crystal & method & remark & adatom adsorption energy at the lower step edge, referenced to the isolated atom (negative if bound) [eV] \\
\hline
individual Cr adatom at the Ir(111) B-step with triangular microfacets & DFT-PBEsol & the same calculation in r2SCAN+rVV10 missed its lab check on metal adatoms & -4.663 \\
single Nb adatom at an A step (with a square microfacet) of Co(0001) & RPBE & the same calculation in r2SCAN+rVV10 missed its lab check on metal adatoms & -5.967 \\